ordered BiOCl₀.₅Br₀.₅, isolated sheet, -1% biaxial strain in its plane by GGA-PBEsol (remark: without LO-TO splitting) -> highest optical phonon frequency at Γ 532 cm-1
HfZrTi2Se8, sheet, +1% uniaxial strain in its plane, at right angles to a shortest lattice vector, other dimensions held by MS2 -> conduction band minimum below the vacuum level 5.32 eV
SrPdCl₆ in R-3m, #166 by r²SCAN -> D_calc 3.127 g/cm^3, average distance from each atom to its closest neighbor 2.412 Å, unit-cell parameter a 10.05 Å, c-axis length 7.412 Å, Cl-site bond distance averaged over the first neighbor shell 2.329 Å
GaSbO₄ in Pnc2, #30 by MS2 -> volume 10.7 Å3/atom
Ba2Rh2Zn in R-3m by mBEEF -> volume 33.5 Å3/atom
Sr₂SiS₄ in P2₁/m, #11 by GLLB-SC -> m_e* 0.97 m0
ordered Sc₀.₃₇₅Ga₀.₁₂₅Al₀.₅N in Cm, #8, -2% biaxial strain in the (010) plane by r²SCAN -> ΔE vs. the undeformed cell 8.846 meV/atom, mean biaxial stress (tension positive) -5.621 GPa
VPd₃ in P6₃/mmc, #194, +1.5% biaxial strain in the (0001) plane, other dimensions held by rVV10 -> electronic DOS in a window of about ±0.2 eV centered on the Fermi energy 0.857 states/eV per atom, spin polarization near the Fermi level 68.49 %, maximum atom-resolved spin moment 1.128 Bohr magnetons, MAE per atom (> 0 for easy axis) -0.094 meV/atom, magnetocrystalline anisotropy constant K (K > 0 for an easy axis) -0.969 MJ/m³, m_L (most magnetic element) 0.002 Bohr magnetons
Ni₃Cu₇ in C2/m, #12, +1% biaxial strain in the (010) plane by BEEF-vdW -> electronic DOS in a window of about ±0.2 eV centered on the Fermi energy 0.569 states/eV per atom
Sr₂GeO₂Te₂ in C2/m, #12, at 1.5 GPa by MGGAC -> m_e* 1.39 m0
SnSi4Ge5 in Imm2 by r²SCAN0 -> calculated minimum direct energy gap 1.619 eV
D022 ZrAl₃ by r²SCAN -> electronic DOS in a window of about ±0.2 eV centered on the Fermi energy 0.320 states/eV per atom, ⟨v_F⟩ 6.405 10⁵ m/s, Voigt–Reuss–Hill shear modulus 90.91 GPa, E_Hill 213.8 GPa, c11 200.4 GPa, c12 91.93 GPa; vs experimental value: ZrAl3 (phase not stated): Young's modulus 196 GPa (phase of the measured sample not explicitly stated)
ordered RuAsTe₀.₅Se₀.₅ in P-1, #2, at 2 GPa by HSE -> unit-cell parameter a 6.161 Å, unit cell dimension b 6.179 Å, c-axis length 6.242 Å, D_calc 8.497 g/cm^3, average distance from each atom to its closest neighbor 2.447 Å, smallest first-neighbour distance of ruthenium 2.376 Å
CdAlCl5 in Immm by r²SCAN -> volume 24.8 Å3/atom
In₂Si₂O₇ in P2₁/m, #11, +1.5% uniaxial strain along [100], other dimensions held by r²SCAN -> calculated minimum direct energy gap 3.189 eV
CuAl2-type Cr₂B, +2% uniaxial strain along [001] by WC -> electronic DOS in a window of about ±0.2 eV centered on the Fermi energy 0.862 states/eV per atom, ΔE vs. the undeformed cell 4.030 meV/atom, uniaxial normal stress (compression negative) 7.603 GPa